DFT results

Si(CH3)3(OC(CF3)(CHC(CF3)(O)))/Ru(0001) by optB88-vdW//rev-vdW-DF2 (remark: the same calculation in rev-vdW-DF2 missed its lab check on binding energies) → free energy of adsorption with harmonic vibrational contributions at 200 °C and 10 Pa -1.24 eV, free energy of adsorption with harmonic vibrational contributions at 300 °C and 10 Pa -0.90 eV, free energy of adsorption with harmonic vibrational contributions at 400 °C and 10 Pa -0.56 eV
the gas-phase reaction Rh(allyl)(C2H4)2 + NH3 → Rh(NH2)(C2H4)2 + propene by CCSD(T)//PBE0-D3(BJ) (remark: not checked against measurements; the saddle lies below the separated products; the barrier from the reactants' complex may be much higher) → enthalpy of activation, ΔH‡, at T = 298 K for a single step, with separated reactants as the zero of enthalpy 93.5 kJ mol⁻¹
a-Al2O3 (7.2 OH/nm²), reaction [C6H6N]* + Mo(C6H6)2 → [C6H6N]Mo(C6H6)* + C6H6 at a full inhibitor layer of aniline (bound by aniline + OH* → C6H6N* + H2O; 4.5 per nm²), less one molecule per cell,, 1.11 nm² supercell, gas pressure 10 Pa by transition-state theory on r2SCAN+rVV10 (remark: not checked against measurements; from a constrained structure, not a true saddle; one patch of a glass that a learned potential made; the slab has a lower form; the true top may be higher; with estimated vibrations) → Arrhenius activation energy of the surface reaction starting from the adsorbed state at 250 °C 2.55 eV, log10 A (s⁻¹), reaction from the adsorbed state, 250 °C 13.5, log k (base 10, k in s⁻¹) for the surface reaction from the adsorbed state at 250 °C -11.1
amorphous Al2O3 on amorphous InGaZnO4, mean line of the regular O atoms inside the amorphous InGaZnO4 in a stack by HSE06 ΔSCF (remark: one small model of the interface) → binding energy (BE) of oxygen 1s electrons referred to the top of the valence band of amorphous InGaZnO4, calibrated using one measured line 527.74 eV
the gas-phase dissociation Pb(OH)4 → Pb(OH)3 + OH by PBE0-D3(BJ)//ωB97X-D3(BJ) (remark: not checked against measurements) → dissociation energy at 0 K 2.31 eV
Ir(111), with a quarter layer of O in fcc hollows (2×2), C atom (bonded to 3 H and N; C-N 1.46 Å) of intact adsorbed SiMe3(NMe2), coverage 0.98 per nm² by RPBE ΔSCF on r2SCAN+rVV10 geometries (remark: not checked against measurements; at best metastable, as a reacted form is lower) → C 1s core-electron binding energy shift (ΔCEBE) from C with 3 H and one N as bonded neighbours in an isolated DMATMS molecule, adsorbate-free work function added -0.25 eV
elementary step CHNH2* + * → CNH2* + H* on TaSi2(10-12) with Si termination by optB88-vdW//rev-vdW-DF2 (remark: not checked against measurements; the surface itself rearranges) → energy of reaction with all species adsorbed separately 0.03 eV
gas-phase reaction Be(NEt2)2 → BeH(NEt2) + EtN=CHMe by ωB97M(2)//PBE0-D3(BJ) (remark: not checked against measurements; the saddle lies below the separated products) → single-step barrier height in enthalpy at 298 K 160.9 kJ mol⁻¹
Rh (Fm-3m), interstitial He, under 1 bar of He, if no compound forms by RPBE on rescaled r2SCAN geometries (remark: not checked against measurements) → log10 of the helium solubility (atoms per host atom) at 100 °C -75.0, log10 of the helium solubility (atoms per host atom) at 400 °C -43.9, log10 of the helium solubility (atoms per host atom) at 800 °C -29.5
Cu(100) with one top-layer Cu atom replaced by P by BEEF-vdW on rescaled rev-vdW-DF2 geometries (remark: the same calculation in rev-vdW-DF2 missed its lab check on pure metals) → substitutional incorporation energy (P source: gaseous PH3 minus 3/2 H2, Cu sink: crystalline Cu) -0.61 eV, segregation energy ΔE_seg referenced to a like site 5.4 Å beneath the surface (negative values favour this site) -0.61 eV
α-quartz SiO2 (P3221), N on O's site, charge +1, spin 1, about C1 symmetry, nucleus: O with 2 Si at 1.58 to 1.63 Å, 2.67 Å from the atom with the most spin by PBEsol on HSE06 geometries (remark: HSE06, which gave the structure, may spread the hole too far) → Fermi contact hyperfine coupling a_iso of ¹⁷O 0.36 MHz, ¹⁷O anisotropic hfi parameter (A∥ − a)/2 -4.44 MHz, oxygen-17 quadrupole coupling constant (QCC) -4.91 MHz, site spin magnetisation (Voronoi-cell integration) 0.062 electrons
zinc–oxygen bond breaking in Zn(OH)(H2O)2–OGa(OH)2(H2O) on reaction with H3PO4 in water (cluster model of an oxide of indium, gallium, zinc or tin, for example IGZO or ITO), 3 added explicit waters, c(etchant) = 1 mol/L, via initial addition of the new group to the metal by ωB97M-V/C-PCM//B3LYP-D4 (remark: this method missed its lab check; includes the metal's uptake of water; the metal may hold too few waters; forms with a further bridge, which can be much lower, were left out) → G_rel of the reactant complex (RC) at 25 °C, with the infinitely separated reactants set to zero -44.9 kJ mol⁻¹, Gibbs free energy of the first transition state (Zn-O bond formation) relative to the separated reactants at 25 °C -41.0 kJ mol⁻¹, intermediate free energy referenced to the free reactants (bond not yet broken, entering group other than water bonded to the metal, 25 °C) -68.1 kJ mol⁻¹, G_rel(TS2) at 25 °C (Zn–O bond rupture, isolated reactants = 0) -52.1 kJ mol⁻¹, product-complex free energy at 25 °C, referenced to the free reactants -47.4 kJ mol⁻¹
amorphous In-Ga-Zn oxide (In:Ga:Zn = 1:3:6), O atom (bonded to 1 Ga and 2 Zn; 3.16 Å from the defect) at an O vacancy (charge 0; the missing O was bonded to 1 In, 2 Ga and 1 Zn; nearest metals Ga at 1.7 Å, Ga at 1.7 Å, Zn at 1.8 Å, In at 2.7 Å and Ga at 3.2 Å) by HSE06 on r2SCAN geometries (remark: such values missed their lab check; a learned potential made the glass) → NQCC C_Q for ¹⁷O 5.57 MHz
wurtzite ZnO (P6_3mc), H interstitial next to a Cu-for-Zn substitution, charge +1, spin 1/2, about Cs symmetry, nucleus: Zn with 4 O at 1.96 to 1.98 Å, 3.37 Å from the atom with the most spin, mean of 2 alike by HSE06 → ⁶⁷Zn quadrupolar coupling constant C_Q 5.75 MHz, EFG asymmetry parameter η 0.38, site spin magnetisation (Voronoi-cell integration) 0.000 electrons, d-projected spin magnetization within the atom's PAW sphere 0.001 electrons
amorphous In-Ga-Zn oxide (In:Ga:Zn = 1:1:2), Zn atom (bonded to 5 O; 3.01 Å from the defect) at interstitial H (charge -1; as H on metal; nearest metals Zn at 1.7 Å, Zn at 1.7 Å, Zn at 2.7 Å, In at 2.9 Å and Zn at 3.0 Å) by LAK on r2SCAN geometries (remark: such values missed their lab check; a learned potential made the glass; usually not the lowest form at this charge) → C_Q(⁶⁷Zn) 10.4 MHz
gas-phase ion-pair formation e⁻ + InH(OiPr) → InH⁻ + OiPr⁺ (rearranged) + e⁻ by r2SCAN-D4//ωB97X-D3(BJ) (remark: not checked against measurements) → 0 K thermochemical limit for the reaction 7.21 eV